HSE06 gives nitrogen at a substitutional site paired with gold at a substitutional site in diamond cubic Si (charge -1, spin 1/2, about Cs symmetry, nucleus: Au with 3 Si at 2.36 to 2.38 Å, part of the defect and with the most spin) (remark: transition-metal guests' couplings missed their lab check; the orbital term is left out, and may be large) an isotropic ¹⁹⁷Au hyperfine coupling a of -45.1 MHz and an axial ¹⁹⁷Au hyperfine coupling b (A∥ = a + 2b) of 20.5 MHz.